Simulation summary

[WC] NiAu (Pm-3m, No. 221), on the lattice of PdAu (remark: doubtful): net spin moment = 0.18 μB/atom
[DFT-r2SCAN] CaLaMn4Ge4 (P4/mmm, No. 123) (remark: doubtful): G_Hill = 52.21 GPa, Young's modulus (Voigt–Reuss–Hill average) = 126.4 GPa, c11 = 136.8 GPa, c12 = 30.23 GPa, c13 = 46.18 GPa, c33 = 138.2 GPa